First-principles data

Formula & Space group & System & Method & Remark & Result \\
\hline
TiAu2 & I4/mmm & Pt substituting for Ti, 1 in 9 & DFT-PBEsol & - & substitution energy 1.96 eV \\
SrPt2In3 & Cmcm & (110) surface, 20.2 Å film & DFT (r2SCAN) & doubtful & density of electronic states g(E) within roughly 0.2 eV on either side of the Fermi level 0.372 states/eV per atom \\